Computed values

Q: What does DFT (r2SCAN) give for Ge2HfPt4Sc [Amm2]?
A: The resistivity × MFP, worst axis is 83.9 ×10⁻¹⁶ Ω m².

Q: What does DFT (r2SCAN) give for CuPt3Si4Sr2 [P-4m2]?
A: The resistivity × MFP, worst axis is 33.8 ×10⁻¹⁶ Ω m².

Q: What does DFT (r2SCAN) give for Pt2Zn3Ge2 [P63/mmc]?
A: The resistivity × MFP, worst axis is 26.6 ×10⁻¹⁶ Ω m².

Task: estimate the DFT (r2SCAN) result for Bi2Li3Pm [P-3m1].
Answer: resistivity × MFP, worst axis 745 ×10⁻¹⁶ Ω m²